Simulation summary

redox couple [WF4(OH)(H2O)] + H⁺ + e⁻ ⇌ [WF4(H2O)2] (aq)
functional: PBE0-D3(BJ)/SMD//B3LYP-D4 with no outer waters
remark: the same calculation in ωB97M-V/SMD missed its lab check; the method's mean absolute error on like measurements is 0.38 V
standard reduction potential vs SHE: -0.34 V

the aqueous half-reaction [Cu(C4H2O4)(H2O)3] + e⁻ ⇌ [Cu(C4H2O4)(H2O)2]⁻ + H2O, ligand, in any protonation state: maleate
functional: ωB97M-V/SMD//B3LYP-D4 with no outer waters and a literature proton hydration energy
remark: this method missed its lab check; the method's mean absolute error on like measurements is 0.49 V
standard reduction potential vs SHE: 0.21 V